Computed values

[rev-vdW-DF2] Pt₂Al₃ (space group P3̄m1, no. 164), Sn_Al center (11-fold site), substituted fraction x = 1/27 (remark: doubtful: it includes the strain energy of another functional's geometry): ΔE_sub = 1.3 eV
[DFT (PBEsol)] Mn₂Ni₅Ge (space group Pbam, no. 55), Co_Ni center (site 3 of 3), substituted fraction x = 1/20: ΔE_sub = 0.1 eV
[PET-OMat-S (machine-learned potential)] TiAl2 (space group I41/amd), Ag substituting for Ti, 1 in 8: ΔE_sub = 1.6 eV
[r2SCAN meta-GGA] NbIr2Co (space group P4/mmm), Mn substituting for Co, 1 in 8 (remark: doubtful: the cells may be in different spin or electronic states, so their differences needn't come from the stated change): ΔE_sub = -0.8 eV
[r2SCAN meta-GGA] BaCa₂Mg (space group C2/m, no. 12), Cs_Ba center, substituted fraction x = 1/8: ΔE_sub = 1.3 eV
[PET-OMat-S (machine-learned potential)] LaPdAgAl2 (space group Cmme), Ga substituting for Al (5-fold site), 1 in 12: ΔE_sub = 0.1 eV
[r2SCAN-L] TaMoSi (space group P6̄2m, no. 189), Re_Mo center, substituted fraction x = 1/9 (remark: doubtful: it includes the strain energy of another functional's geometry): ΔE_sub = -0.3 eV
[MACE-MPA-0 (machine-learned potential)] KHS (space group R3m, no. 160), Sr_K center, substituted fraction x = 1/12: ΔE_sub = -1.6 eV
[HSE06 hybrid DFT] stannite Cu2ZnGeSe4 (space group I-42m), In substituting for Zn, 1 in 4 (remark: doubtful: it includes the strain energy of another functional's geometry): ΔE_sub = 1.2 eV
[r2SCAN+D3(BJ)-ATM] Zr₆NO (space group P3̄1c, no. 163), F_O center, substituted fraction x = 1/4: ΔE_sub = 1.8 eV
[r2SCAN+rVV10] PbCd3Se2Te2 (space group Cm), P substituting for Se (4-fold site), 1 in 8: ΔE_sub = 1.8 eV
[DFT (PBEsol)] chalcopyrite ZnSnP₂, Pt_Sn center, substituted fraction x = 1/10: ΔE_sub = 0.9 eV
[DFT-LDA] Hf₈CN₅ (space group P1, no. 1), P_N center (site 4 of 5), substituted fraction x = 1/10 (remark: doubtful: it includes the strain energy of another functional's geometry): ΔE_sub = 3.9 eV
[r2SCAN+D3(BJ)-ATM] CaH₁₂O₆Cl₂ (space group P321, no. 150), S_O center (3-fold site), substituted fraction x = 1/12: ΔE_sub = 3.2 eV
[r2SCAN+SOC] ZrIr₂In (space group P4/mmm, no. 123), Hf_Zr center, substituted fraction x = 1/8 (remark: doubtful: it includes the strain energy of another functional's geometry): ΔE_sub = -0.1 eV
[HSE06 hybrid DFT] ZrMo2O8 (space group C2/c), Sc substituting for Zr, 1 in 4 (remark: doubtful: it includes the strain energy of another functional's geometry): ΔE_sub = 3.7 eV
[r2SCAN meta-GGA] LaYSiO5 (space group Pc), Sb substituting for Si (site 1 of 2), 1 in 4: ΔE_sub = 7.0 eV
[r2SCAN meta-GGA] HfAuIn (space group P-6m2), Al substituting for In, 1 in 12: ΔE_sub = -0.7 eV
[DFT (PBEsol)] IrGe4 (space group P3121), Sn substituting for Ir, 1 in 6: ΔE_sub = 3.0 eV
[r2SCAN meta-GGA] In₅P₂AsSb₂ (space group I4̄m2, no. 119), Sn_In center (next to 2 P and 2 Sb), substituted fraction x = 1/25 (remark: doubtful: the k-mesh, or the interpolation on it, may be too coarse): ΔE_sub = 0.9 eV
[r2SCAN meta-GGA] β-ZrSi (space group Cmcm, no. 63), Sn_Si center, substituted fraction x = 1/12: ΔE_sub = 1.6 eV
[PET-OMat-S (machine-learned potential)] Hf₃ZrN₄ (space group P6̄m2, no. 187), C_N center (next to 6 Hf), substituted fraction x = 1/16: ΔE_sub = 1.7 eV
[r2SCAN meta-GGA] Cd₆S₅Se (space group P2/m, no. 10), Br_S center (site 3 of 3), substituted fraction x = 1/10: ΔE_sub = -0.1 eV
[r2SCAN meta-GGA] GaAl₄BP₆ (space group P1, no. 1), Pb_Al center (site 2 of 4), substituted fraction x = 1/8: ΔE_sub = 2.6 eV
[r2SCAN+rVV10] hexagonal delafossite YCuO₂, vanadium substituting for Cu, substituted fraction x = 1/8: ΔE_sub = 0.3 eV
[DFT (PBEsol)] Zr5InPb3 (space group P63/mcm), Ge substituting for In, 1 in 4: ΔE_sub = -1.5 eV
[MACE-MPA-0 (machine-learned potential)] BaNb₄O₆ (space group Cmmm, no. 65), C_O center (4-fold site), substituted fraction x = 1/18: ΔE_sub = 4.4 eV
[DFT (PBEsol)] Ni6SiSb (space group P4/mmm), Ge substituting for Sb, 1 in 4: ΔE_sub = -0.8 eV
[r2SCAN+D3(BJ)] InGa₇Te₄S₄ (space group P3m1, no. 156), Br_Te center (site 2 of 4), substituted fraction x = 1/12: ΔE_sub = 0.3 eV
[r2SCAN meta-GGA] La5Co2Sn (space group Fmmm), Mn substituting for Co, 1 in 8 (remark: doubtful: it includes the strain energy of another functional's geometry): ΔE_sub = 0.2 eV
[r2SCAN+rVV10] ScRhNiSi₃ (space group C2/m, no. 12), Ga_Si center (3-fold site), substituted fraction x = 1/24: ΔE_sub = 0.2 eV
[DFT (PBEsol)] Hg₃Zn₅Te₈ (space group Cm, no. 8), Al_Zn center (site 3 of 4), substituted fraction x = 1/10: ΔE_sub = 0.7 eV